Au3Y2Ca(110) [P4/mmm], 10.1 Å film
functional: GGA-PBEsol
E_vac − E_F: 3.23 eV

AgAu5Sc6, (010) slab, about 7 Å thick ({110} on the underlying cubic axes), with Cu for the outermost Au
functional: mBEEF
E_vac − E_F: 3.41 eV

Al2Pd4YCa(11-20) [P-6m2], 4.3 Å film
functional: HSE12s
E_vac − E_F: 3.64 eV

InRuZr, (010) slab, about 12 Å thick ({001} on the underlying tetragonal axes), with Ga for the outermost In
functional: HSE12s
E_vac − E_F: 3.21 eV

AlMgCa(10-10) [P-62m], 13.5 Å film
functional: WC
E_vac − E_F: 2.37 eV

L12 Ni3Ge(111) [Pm-3m], 8.1 Å film
functional: LDA
remark: doubtful
E_vac − E_F: 5.23 eV

PdPt4Fe, (101) slab, about 11 Å thick, with Co for the outermost Pt
functional: GGA-PBEsol
E_vac − E_F: 4.69 eV

Pt2Sc3(10-10) [P-3m1], 15.7 Å film
functional: r2SCAN+rVV10
E_vac − E_F: 3.90 eV

Ti3Ta2Ru4Co [P4mm], (110) surface, 4.3 Å film
functional: GGA-PBEsol
E_vac − E_F: 4.38 eV

PdPtLa2(11-20) [R-3m], 8.4 Å film
functional: HSE
E_vac − E_F: 3.21 eV

AlSr(10-10) [P6_3/mmc], 11.6 Å film
functional: MS-PBEl
E_vac − E_F: 2.56 eV

Sn2Au2CuAg(110) [Cmme], 8.0 Å film
functional: r2SCAN+SOC
E_vac − E_F: 4.54 eV

Ga4CuAg(101) [P4/mmm], 13.7 Å film
functional: GGA-PBEsol
remark: doubtful: the cells may differ in a second way, such as a distortion that only some of them made, so their differences needn't come from the stated change
E_vac − E_F: 4.30 eV

ZrGe(010) [Cmcm], 5.0 Å film
functional: GAM
E_vac − E_F: 3.35 eV

LaSr2F8(001) [Immm], 6.1 Å film
functional: GGA-PBEsol
E_vac − E_F: 6.22 eV

Zr3NbN3 [Cmcm], (110) surface, 12.6 Å film
functional: HSE
E_vac − E_F: 2.98 eV